Simulation summary

With r²SCAN+rVV10, we obtain for a C atom (bonded to O and 2 C, and to Si of the surface) of intact adsorbed acetylacetone (enol) on bare Si(111) reconstructed 2×2 with adatoms and rest atoms (adsorbed at a surface density of 0.65 × 10¹⁴ per cm²) (remark: the real surface's full reconstruction is left out; at best metastable, as a reacted form is lower) a bonded C–O distance of 1.42 Å, a d_min(C–C) of 1.50 Å, a longest C-C bond distance of 1.53 Å, a C–Si bond length to the surface of 2.02 Å and a height h above the top non-H atom of the adsorbate-free slab of 1.0 Å.
Calculations on a carbon–lanthanum defect pair (C_O–La_Zr) in baddeleyite (zirconia) (defect charge 0, O site with CN = 4, C1 point symmetry) with PBEsol at r²SCAN's lattice yield a C–O bond length at the defect of 1.388 Å.